{"compound": "CaIr2P2", "space_group": "P3221", "system": "(20-21) surface", "method": "r²SCAN", "work function [eV]": 4.28}
{"compound": "BaCN2", "space_group": "R-3m", "system": "(10-14) surface", "method": "r2SCAN+rVV10", "ionization energy [eV]": 4.53}
{"compound": "Rb2Cr4O13", "space_group": "P21/c", "method": "r²SCAN", "bulk modulus [GPa]": 15}
{"compound": "Ga₅SbAs₄", "space_group": "I-4", "system": "(100) surface plane", "method": "r2SCAN+rVV10", "surface energy [J/m2]": 0.93}
{"compound": "Cd₆Cu₁₂Sb₂Si₅Te₁₁S₁₂", "space_group": "P1", "method": "r2SCANh", "net magnetic moment [μB/atom]": 0.00}
{"compound": "Hg₃₀GdLiSe₈S₂₄", "space_group": "P1", "method": "r2SCAN+rVV10", "density [g/cm³]": 7.57, "energy above competing phases [meV/atom]": 64, "cohesive energy [eV/atom]": 2.23}
{"compound": "In₂La₃KTe₃", "space_group": "P3m1", "method": "r2SCAN+rVV10", "bulk modulus [GPa]": 40}
{"compound": "AlZn₂CuS₄", "space_group": "Pmn2₁", "system": "substitutional Ni on the Cu site", "method": "the study of a defect (r2SCAN, along one configuration coordinate)", "room-temperature width of the acceptor's emission band [eV]": 0.27, "defect's Huang-Rhys factor": 5.5}